hexagonal Fe3Pb [No. 194]; MS-PBEl; net spin moment 2.0 μB/atom
hexagonal HoSH [No. 187]; PBEsol+SOC; net spin moment 1.3 μB/atom
Co5Cu2Ag7 [P4/mmm]; GGA-PBEsol; net spin moment 0.6 μB/atom
tetragonal CaCoNiSi2 [No. 119], in the CaCoNiGe2 lattice; optPBE-vdW; net spin moment 0.2 μB/atom
cubic ZnCuAl4O8 [No. 216]; SCAN; net spin moment 0.1 μB/atom
Fe7Sn [I4/mmm]; r2SCAN meta-GGA; net spin moment 2.3 μB/atom
CrFeCo4Al2 [R-3m]; HSE06 hybrid DFT; net spin moment 1.2 μB/atom
hexagonal Y3FeGa5 [No. 189]; r2SCAN meta-GGA; net spin moment 0.2 μB/atom